When crystalline HfZr/amorphous HfO2, with 2 interfacial O atoms per nm² is calculated with r2SCAN with HSE06 band edges (remark: a learned potential made the glass; doubtful), the Schottky barrier to the valence band is 4.355 eV. When a RuAl(110)/cubic CdSe(110) stack is calculated with r2SCAN+rVV10 with HSE06 band edges (remark: this method failed a lab check: a barrier's change between two metals on one substrate), the Schottky barrier to the conduction band is -0.34 eV and the Schottky barrier to the valence band is 1.73 eV. We ran r2SCAN with hybrid band edges on amorphous Hf0.7Y0.3O1.85 on GaN (remark: a learned potential made the glass; this method failed a lab check: barrier for electrons) and found that its electron barrier height is 1.862 eV. We ran r²SCAN on 4H-SiC(0001) with a LaRh3 overlayer and found that its interface energy per unit area is 0.42 J m-2. When amorphous SiO2/largely crystalline HfO2 with a mixed oxide layer of 50% Dy and 50% Sr is calculated with r²SCAN (remark: a learned potential made the glass), the threshold voltage shift ΔVth is -0.905 V, the Δt (thickness added to the stack) is 2.519 Å and the energy per cation relative to the crystalline oxide is -0.606 eV. When P6/mmm NbAu2(11-20) on Pnma CoB(210) is calculated with r2SCAN+rVV10, the W_sep is 3.81 J m-2, the d_min (film–substrate) is 2.18 Å and the ΔΦ (film relative to the substrate) is 0.01 eV. When NiSi2 on ZnS(110) is calculated with r²SCAN, the interface energy per unit area is 1.16 J m-2. When the Zn2SnO4(011) [spinel (111)]/SrAu2O4(100) interface is calculated with r2SCAN+rVV10 with HSE06 band edges, the valence band step from the substrate to the film is 0.37 eV and the conduction band step from the substrate to the film is 0.05 eV. We ran r2SCAN+rVV10 with HSE06 band edges on the RbSmSe2(11-20)/PtS(112) interface (remark: 4f levels left out) and found that its valence band step from the substrate to the film is -0.44 eV and its conduction band step from the substrate to the film is 0.50 eV. We ran r2SCAN+rVV10 on a ScAl3(111)/RbH(100) stack (remark: this method failed a lab check: work of separation) and found that its W_sep is 0.55 J m-2. When OsO2 on ZnO(10-10) is calculated with r²SCAN, the interface energy per unit area is 0.66 J m-2. When a LuIr2(100)/Zr3GeO8(001) stack is calculated with r2SCAN+rVV10 with HSE06 band edges (remark: this method failed a lab check: a barrier's change between two metals on one substrate), the Schottky barrier to the conduction band is 1.92 eV and the Schottky barrier to the valence band is 3.80 eV. We ran r2SCAN+rVV10 with HSE06 band edges on the InSb(110)/Ge(110) interface and found that its valence band step from the substrate to the film is -0.40 eV and its conduction band step from the substrate to the film is -0.98 eV. In experiments on the interface of Ge with InSb, the valence band offset is 0 eV (in size, (110) face, amorphous Ge overlayer, photoemission) and the conduction band offset is 0.5 eV (in size, (110) face, amorphous Ge overlayer, photoemission). When Mo3Ta on amorphous ZrO2 is calculated with r²SCAN (remark: a learned potential made the glass; this method failed a lab check: effective work function on HfO₂), the effective work function of the metal on the dielectric is 4.011 eV. When bilayer Cu2As4S3Cl2 is calculated with r2SCAN+rVV10, the work of separation W_sep is 0.386 J m-2, the shear stiffness Ks is 19.2 GPa/nm and the interlayer gap d_gap (nucleus to nucleus) is 1.089 Å. We ran r²SCAN on diamond(111) with a NiSb overlayer and found that its interface energy per unit area is 3.86 J m-2.